Within DFT (r2SCAN), AuSe₂Cl (#63) (temperature: 300, doping: 20) is found to have an electron conductivity effective mass m*c (n = 10²⁰ cm⁻³, T = 300 K) of 0.41 mₑ, an n-type Fermi surface complexity factor Nv*K* at 10²⁰ cm⁻³ and 300 K of 2.4, a hole conductivity effective mass m*c (p = 10²⁰ cm⁻³, T = 300 K) of 0.21 mₑ, a complexity factor (p-type, 10²⁰ carriers/cm³, 300 K) of 2.4 and a two-signed thermoelectric power at room temperature of 18 μV K⁻¹.
Within r2SCAN, averaged at 300 K, Ac2MgSnO6 (R-3) is found to have a mean hole effective mass mh* of 1.76 mₑ.
CuAg₂RbTe₂ (#12) was studied in r2SCAN+rVV10, where its mean atomic volume equals 26.6 Å^3/atom.
Bi₂Sc₃CsTe₂ (#166) was studied in DFT (PBEsol), where its ρel-ph (T = 300 K, lowest-resistivity direction) equals 39.00 uOhm cm, its resistivity anisotropy ρ_max/ρ_min equals 3.95, its ρph(77 K) from Ziman's resistivity formula equals 8.67 uOhm cm, its phonon-limited temperature coefficient of resistivity α (300 K) equals 0.36 % per K, its electron momentum relaxation time at room temperature (Drude model) equals 27.8 fs and its Drude plasma frequency ωp from PBEsol equals 1.84 eV.